Simulation summary

formula & space group & theory & result & experiment \\
\hline
AlGaCuSbTe$_2$ & #44 & DFT (r2SCAN) & ρ$_{calc}$ 5.31 g/cc; E$_{compound}$ − E$_{competing}$ phases 33 meV/atom; atomisation energy per atom 3.23 eV per atom & - \\
AgLuSe2 & P212121 & DFT (r2SCAN) & ρ$_{calc}$ 7.65 g/cc; E$_{compound}$ − E$_{competing}$ phases 6 meV/atom; atomisation energy per atom 4.42 eV per atom & density = 7.64 g/cm³ (orthorhombic, AgErSe2 type, X-ray density) \\
Ga$_2$CaSiO$_6$ & #5 & DFT (r2SCAN) & ρ$_{calc}$ 4.52 g/cc; E$_{compound}$ − E$_{competing}$ phases 14 meV/atom; atomisation energy per atom 5.63 eV per atom & - \\
LaMgGeH & P4/nmm & hybrid DFT (HSE06) & ρ$_{calc}$ 5.21 g/cc & - \\
Ga$_2$SrI$_4$ & #12 & r2SCAN+rVV10 & ρ$_{calc}$ 4.62 g/cc; E$_{compound}$ − E$_{competing}$ phases 75 meV/atom; atomisation energy per atom 2.96 eV per atom & - \\
BiSI & #59 & r2SCAN+rVV10 & ρ$_{calc}$ 5.77 g/cc; atomisation energy per atom 2.81 eV per atom & BiSI (paraelectric phase I, Pnma): density = 6.6 g/cm³ \\
Li3TlSe & I4/mmm & DFT (PBE) & ρ$_{calc}$ 5.01 g/cc; E$_{compound}$ − E$_{competing}$ phases 82 meV/atom; atomisation energy per atom 2.66 eV per atom; total density of states (TDOS) at E$_F$ 0.10 per eV per atom & - \\
AuBrCl$_2$ & #15 & rev-vdW-DF2 & ρ$_{calc}$ 5.22 g/cc; E$_{compound}$ − E$_{competing}$ phases 14 meV/atom & - \\